Compound, Case, Method, Energy of formation [eV/atom]
cubic OsBaO3, no spin, r²SCAN, -1.88